Calculated properties

## Hf₂AlN MAX phase
PBEsol+SOC results
ħω_p,a: 4.3 eV
Drude plasma energy ħω_p in the c direction: 3.6 eV

## barium copper indium germanide BaCuIn₂Ge [I4mm, no. 107]
DFT (r2SCAN) results
ħω_p,a: 4.9 eV
Drude plasma energy ħω_p in the c direction: 2.5 eV

## calcium cobalt iridium silicide CaCoIrSi₂ [I4̄m2, no. 119]
PBEsol+SOC results
ωp: 4.1 eV
root-mean-square Fermi velocity: 0.55 ×10⁶ m/s
total DOS at the Fermi level (both spins): 0.33 per eV per atom
electron–phonon coupling constant λ: 0.20
electron–phonon transport coupling constant λtr: 0.20
energy below which phonons contribute 50% of the transport coupling constant λtr: 23 meV

## Ge1 Ir2 La1 Si1 [I4mm, no. 107]
PBEsol+SOC results
ħω_p,a: 3.1 eV
Drude plasma energy ħω_p in the c direction: 5.0 eV

## Tb-Pd-Sn compound TbPd₂Sn [Fm3̄m, no. 225]
DFT (r2SCAN) results
ωp: 4.4 eV
root-mean-square Fermi velocity: 0.55 ×10⁶ m/s
Allen–Dynes logarithmically averaged phonon energy: 3.4 meV
root-mean-square phonon energy ħω_2 weighted by electron–phonon coupling: 5.3 meV
product λ⟨ω²⟩ of electron-phonon coupling strength and mean-square phonon energy: 59 meV²
λ-weighted median phonon energy: 3.0 meV

## B3 Ge2 Ni8 [Pmmn, no. 59]
DFT-PBEsol results
ħω_p,a: 3.0 eV
plasma frequency along the b axis: 2.6 eV
Drude plasma energy ħω_p in the c direction: 2.8 eV

## yttrium scandium oxide Y₂Sc₂O [P4/mmm, no. 123]
DFT (r2SCAN) results
ωp: 3.4 eV
root-mean-square Fermi velocity: 0.30 ×10⁶ m/s
total DOS at the Fermi level (both spins): 1.03 per eV per atom
electron–phonon coupling constant λ: 0.55
electron–phonon transport coupling constant λtr: 0.60
energy below which phonons contribute 50% of the transport coupling constant λtr: 14 meV

## CsCl-type RhZn
DFT (r2SCAN) results
ωp: 7.3 eV
root-mean-square Fermi velocity: 0.78 ×10⁶ m/s
Allen–Dynes logarithmically averaged phonon energy: 14 meV
root-mean-square phonon energy ħω_2 weighted by electron–phonon coupling: 16 meV
product λ⟨ω²⟩ of electron-phonon coupling strength and mean-square phonon energy: 56 meV²
λ-weighted median phonon energy: 14 meV

## barium platinum antimonide BaPtSb [P6̄m2, no. 187]
DFT (r2SCAN) results
ωp: 4.3 eV
root-mean-square Fermi velocity: 0.61 ×10⁶ m/s
Allen–Dynes logarithmically averaged phonon energy: 7.5 meV
root-mean-square phonon energy ħω_2 weighted by electron–phonon coupling: 9.2 meV
product λ⟨ω²⟩ of electron-phonon coupling strength and mean-square phonon energy: 56 meV²
λ-weighted median phonon energy: 6.4 meV

## D023 HfAl₃ [I4/mmm, no. 139]
DFT (r2SCAN) results
ħω_p,a: 5.1 eV
Drude plasma energy ħω_p in the c direction: 3.7 eV

## Ba-Bi compound BaBi₃ [Pm3̄m, no. 221]
PBEsol+SOC results
ωp: 4.6 eV
root-mean-square Fermi velocity: 0.67 ×10⁶ m/s
total DOS at the Fermi level (both spins): 0.58 per eV per atom
electron–phonon coupling constant λ: 1.35
electron–phonon transport coupling constant λtr: 1.44
energy below which phonons contribute 50% of the transport coupling constant λtr: 3.9 meV

## Ti-Ni-Ir-Zn compound TiNiIrZn [I4̄m2, no. 119]
PBEsol+SOC results
ħω_p,a: 2.4 eV
Drude plasma energy ħω_p in the c direction: 7.1 eV